DFT-HSE06 gives Pb2SnTiO6 (P4/mmm) a calculated band gap of 3.02 eV.

DFT-PBEsol predicts that Ca2ZnMoO6 (I4/m) has a lowest optical phonon at the zone centre (negative if imaginary) of -138.5 cm⁻¹, a mean electronic relative permittivity of 5.577, a long-wavelength refractive index (mean over directions) of 2.362 and a birefringence (extraordinary less ordinary index) of -0.013.

RPBE predicts that MoGa4 (Immm) (remark: doubtful) has a density of states within about 0.2 eV of the Fermi level of 0.222 states/eV per atom.

DFT (LDA) predicts that ZrCl4 (P2/c) (at 4 GPa) has a calculated smallest direct gap of 2.829 eV.

DFT-PBE predicts that TaNbP2O10 (Pm) has a formation energy of -2.18 eV per atom.

r2SCAN+rVV10 gives Ru2NiAl3 (Pmmm) ([100] axis strained uniaxially by +2.25%) a volume of 12.8 Å³ per atom.

DFT-PBE gives zinc-blende InAs (F-43m) (+2.25% biaxial strain in the (110) plane, other dimensions held) a lowest optical phonon at the zone centre (negative if imaginary) of 187.3 cm⁻¹.

PBE0 predicts that YCd2InO5 (P63/mmc) has a calculated smallest direct gap of 3.122 eV.

DFT-r2SCAN gives Sn2SO3 (R-3m) a density of 5.309 g/cm³, a mean distance to the nearest neighbour of 2.178 Å, a lattice constant a of 6.728 Å, a lattice constant c of 15.20 Å and a mean distance from the O site to its 3 nearest neighbours of 2.114 Å.

MACE-MPA-0 (machine-learned potential) gives B2 InBi an energy relative to the P4/nmm structure of 68.67 meV/atom.

DFT-PBE gives WSiC2 (R3m) a density of 8.328 g/cm³, a mean distance to the nearest neighbour of 1.939 Å, a lattice constant a of 3.109 Å, a lattice constant c of 16.86 Å and a mean distance from the W site to its 4 nearest neighbours of 2.063 Å.

SevenNet-0 (machine-learned potential) predicts that ordered Hf0.5Ti0.5WSi2 (Pm) has a shear modulus (Hill average) of 38.76 GPa, a Young's modulus (Hill average) of 107.5 GPa, a Poisson's ratio (Hill average) of 0.387, a longitudinal speed of sound in a polycrystal of 4.651 km/s, a transverse speed of sound in a polycrystal of 1.995 km/s and an elastic Debye temperature of 271.8 K.